First-principles data

surface reaction IrF4_ads → IrF3_ads + F_ads on single-crystal Ir(111); rev-vdW-DF2 (remark: this method missed its lab check); ETS − EIS, with the adsorbed reactant as initial state: 0.30 eV
amorphous 5:1:3 indium-gallium-zinc oxide, Zn atom (with a share of the trapped electrons; neighbours O at 1.97, 2.02 and 2.04 Å; nearest metal Zn at 2.51 Å; 1.67 Å from the defect) at an O vacancy (charge 0; the missing O was bonded to 2 In and 2 Zn; nearest metals Zn at 1.7 Å, Zn at 1.8 Å, In at 2.4 Å, In at 2.7 Å and Zn at 2.7 Å); LAK on r2SCAN geometries (remark: such values missed their lab check; a learned potential made the glass); electric quadrupole interaction constant C_Q(⁶⁷Zn): -10.4 MHz; quadrupolar asymmetry parameter ηQ: 0.09
surface reaction CH3C(CH3)OH_ads → CH3C(CH2)OH_ads + H_ads on single-crystal Cu(111); harmonic transition-state theory on r2SCAN+rVV10//rev-vdW-DF2 (remark: the same calculation in rev-vdW-DF2 missed its lab check on barriers); log10(k1/s⁻¹), forward step, T = 200 °C: 9.3; log10(k1/s⁻¹), forward step, T = 300 °C: 10.2; log10(k1/s⁻¹), forward step, T = 400 °C: 10.8; lg(k_rev/s⁻¹) at 300 °C, site-normalised, unit coverages: 6.0
Ru segregated to the coincidence interface between Cu(111) and Ti(0001), 0.66 nm² of interface per solute atom, supercell with 4:3 surface cells, rotation angle 30°, in-plane strains in Ti of -0.6% and -0.6%; r²SCAN (remark: this method missed its lab check; an idealized interface, with no sites tried inside the Ti; the conductor would break within itself first); Rice-Wang change in cleavage work per impurity atom (negative when embrittling), impurity left on the Ti side of the cleaved interface: 0.14 eV; solute-induced change in work of separation, with the solute on the Ti side after fracture: 0.03 J/m²
P21/c monoclinic phase of ZrO2 with Y dopants on 6.25% of cation sites and Ta co-dopants on 6.25%, Zr28Y2Ta2O64 SQS supercell, one configuration, matched to the polar phase's (001) plane at 0% biaxial strain, own lowest-energy orientation; r2SCAN+rVV10 (remark: not checked against measurements); smallest pseudocubic lattice constant: 5.069 Å; intermediate axis length of the pseudocubic unit cell: 5.274 Å; longest pseudocubic lattice parameter: 5.276 Å
monoclinic ZrO2, substitutional rhenium impurity at the zirconium site, spin-polarized, total moment 0 μB at charge state +3 and 1 μB at charge state +2; r²SCAN (remark: such values missed their lab check); spectral width of the emission at T = 0 K (e⁻ capture, initial q = +3): 0.52 eV
amorphous InGaZnO4 of low density (5.53 g/cm³), O atom (bonded to 1 In and 2 Ga; to 1 In and 3 Ga without the defect; 3.28 Å from the defect) at interstitial H (charge -1; as a hydroxyl; nearest metals In at 2.5 Å, In at 2.7 Å, Ga at 2.9 Å, In at 3.0 Å and Ga at 3.0 Å); HSE06 on r2SCAN geometries (remark: such values missed their lab check; a learned potential made the glass; it may ionize in a larger cell; metals trap two of the electrons, and in HSE06 such forms are almost never as stable as charge +1); C_Q(¹⁷O): 4.26 MHz
BH3 on a clean germanium (100) surface, p(2×2) reconstruction with asymmetric (buckled) dimers, molecularly adsorbed at 0.78 per nm²; RPBE-D3//r2SCAN+rVV10 (remark: the same calculation in r2SCAN+rVV10 missed its lab check; counts from the monomer, though the vapour can be largely dimers); E_slab+ads − E_slab − E_ads,free: -1.09 eV
gaseous IrCl⁺, quartet, cation of: iridium monochloride; ωB97X-D3(BJ); Ir–Cl interatomic distance: 2.123 Å
H adsorbed on clean Al(110), coverage 17.8 nm⁻², removal of one surface atom as Al(g), in-plane supercell area: 0.90 nm2; r2SCAN+rVV10 (remark: not checked against measurements; a rebuilt layer, which a real surface needn't reach; an upper bound); ΔE_removal at the most favorable site found, with any ligands drawn from the surface: 4.20 eV
freestanding (001)-oriented tetragonal Hf0.5Zr0.5O2 (P42/nmc) thin film with a thickness of 6 cation layers, 3 H2O adsorbed on each side of the slab per 26 Å² cell, Hf and Zr on alternating planes, indexed to a 3.6 × 3.6 × 5.2 Å bulk cell; r2SCAN+rVV10 (remark: not checked against measurements; the film left that phase as it relaxed, and what it became depends on the search); deviation of the cation interplanar spacing d_1,2 from its bulk value (planes indexed from the surface, averaged over the two film surfaces): 1.4 %; deviation of the cation interplanar spacing d_2,3 from its bulk value (planes indexed from the surface, averaged over the two film surfaces): 1.2 %; deviation of the cation interplanar spacing d_3,4 from its bulk value (planes indexed from the surface, averaged over the two film surfaces): 0.6 %
amorphous HfO2 with 6.7 OH/nm², tetrakis(dimethylamido)hafnium adsorbed on a full inhibitor layer of trimethoxy(phenyl)silane (bound by SiPh(OMe)3 + H* → SiC8H11O2* + CH4O; 2.5 per nm²), less one molecule per cell,, 1.19 nm² periodic slab model; rev-vdW-DF2//r2SCAN+rVV10 (remark: not checked against measurements; one patch of a glass that a learned potential made; the reference layer relaxed to a lower form); adsorption energy of the intact molecule, negative when bound: -0.82 eV
the aqueous cleavage of the Ge-Si bond of GeH(OH)2-SiH3 (a cluster model of SiGe) by F⁻, 3 further explicit waters, etchant at 1 mol/L, associative path; ωB97M-V/SMD//B3LYP-D4 (remark: this method missed its lab check; the change with temperature is unreliable; ωB97M-V's barriers for Ge and SiGe are far above those from measured etch rates); largest free energy barrier at 80 °C measured from the reactants or any preceding minimum: 142.2 kJ/mol; log10 of the per-bond transition state theory rate in s⁻¹ at 80 °C in 1 M etchant: -8.2
surface reaction SiHOH_ads → SiOH_ads + H_ads on single-crystal Ru(10-11); harmonic transition-state theory on RPBE//rev-vdW-DF2; lg(k_rev/s⁻¹) at 300 °C, site-normalised, unit coverages: 5.5
electron-induced dipolar dissociation of gaseous In(SiH3)2 into In(SiH3)⁺ and SiH3⁻; ωB97M-V//ωB97X-D3(BJ) (remark: not checked against measurements); Eth (thermochemical, 0 K): 7.03 eV
hafnium-doped wurtzite ZnO (2.08% of the cation sites) with 2.08% compensating cation vacancies, relaxed lattice parameters and positions (zero stress), one Zn46HfO48 SQS, no configurational averaging; HSE06 (remark: not checked against measurements); electromechanical coupling coefficient k_t²: 9.7 %